{"formula": "RuO(cymene) adsorbed on Ru(0001)", "case": "cymene: p-cymene", "xc": "rev-vdW-DF2", "shortest bond from adsorbate Ru to surface Ru [Å]": 2.62, "shortest bond from adsorbate O to surface Ru [Å]": 2.03, "longest Ru-C bond length within the adsorbate [Å]": 2.25, "longest C-C bond length within the adsorbate [Å]": 1.54, "Ru-O bond length within the adsorbate [Å]": 2.03}
{"formula": "RuO4 adsorbed on Ru-precovered (22.3 nm⁻²) Al-terminated RuAl(100)", "case": "surface cell area 1.07 nm²", "xc": "rev-vdW-DF2", "remark": "the program warned about an electronic state; it may split as it lands; the layer is metastable", "shortest bond from adsorbate Ru to surface Ru [Å]": 2.77, "shortest bond from adsorbate O to surface Ru [Å]": 1.81, "Ru-O bond length within the adsorbate [Å]": 1.96}